DFT results

compound & symmetry & system & functional & density of electronic states g(E) within roughly 0.2 eV on either side of the Fermi level [states/eV per atom] \\
\hline
orthorhombic MgSc3In (001) & Cmcm & 9.3 Å thin film & DFT-r2SCAN & 1.155 \\
tetragonal MoRh3Al2 (110) & P4/mmm & 8.1 Å thin film & DFT-PBEsol & 0.625 \\